| Crystal | Space group | Method | Result |
|---|---|---|---|
| intermetallic YScIn | P6_3/mmc | r2SCAN | 4d-projected electron count per Y site in the occupied bands 2.1; barycentre of the filled part of the Y 4d band referenced to the Fermi energy -1.44 eV; 3d-projected electron count per Sc site in the occupied bands 1.7; barycentre of the filled part of the Sc 3d band referenced to the Fermi energy -1.19 eV; 5s-projected electron count per In site in the occupied bands 1.2; barycentre of the filled part of the In 5s band referenced to the Fermi energy -5.78 eV |
| zirconium aluminum silicide Zr4AlSi | P4/mcc | r2SCAN | B0 116 GPa |